Compound & Space group & Case & Method & Result \\
\hline
ordered WS1.5Te0.5 & Cm & 2D slab, 2 layers & rVV10 & cleavage energy 0.52 J/m² \\
ZrPdIn2 & P4/mmm & neutral point defect In_Pd, 32-atom cell & r²SCAN & density of states within about 0.4 eV of the Fermi level 0.380 states/eV per atom \\